First-principles data

Lu2ReIr3 (P63/mmc) | r²SCAN, from the Fermi surface | mean plasma frequency 4.18 eV
Rh-Cu-Sn compound Rh<sub>2</sub>CuSn<sub>2</sub> (Pmma, No. 51) | r²SCAN+rVV10, from the Fermi surface | mean plasma frequency 4.56 eV
nickel silicide Ni<sub>25</sub>Si<sub>9</sub> (P-3, No. 147) | r²SCAN, from the Fermi surface | mean plasma frequency 2.32 eV
Mo-Ni-Zn compound MoNi<sub>9</sub>Zn<sub>2</sub> (P4/mmm, No. 123) | r²SCAN, from the Fermi surface | mean plasma frequency 2.48 eV
Ti-Ir compound TiIr<sub>2</sub> (I4<sub>1</sub>/amd, No. 141) | r²SCAN, from the Fermi surface | mean plasma frequency 4.63 eV
YMgIn (P-62m) | r²SCAN, from the Fermi surface | mean plasma frequency 1.70 eV
RbNi2Al9 (P6/mmm) | r²SCAN, from the Fermi surface | mean plasma frequency 3.63 eV
C15 LaIr<sub>2</sub> | r²SCAN, from the Fermi surface | mean plasma frequency 2.51 eV
Co7Ni3 (Amm2) | r²SCAN, from the Fermi surface | mean plasma frequency 6.22 eV
Co2Al3 (P-3m1) | r²SCAN, from the Fermi surface | mean plasma frequency 4.77 eV
Ho2Rh3In (P-3m1) | r²SCAN, from the Fermi surface | mean plasma frequency 3.06 eV
Co-Al compound Co<sub>6</sub>Al<sub>19</sub> (C2/m, No. 12) | r²SCAN, from the Fermi surface | mean plasma frequency 2.54 eV